DFT results

r²SCAN+rVV10 gives the reaction O-GaEt2* + H → O-GaEt(CH2CH2)* + H2 (hydrogen abstraction by a radical; following O-H* + GaEt3 → O-GaEt2* + C2H6; the grafted Ga is bonded to one O and one OH of the surface) on (101) surface of α-cristobalite SiO$_{2}$ with 4.9 Q³ silanols per nm² (slab area 1.63 nm² per cell) (remark: no other adsorption site was searched) a ZPE contribution to the adsorption energy of the intact reactant of 0.00 eV.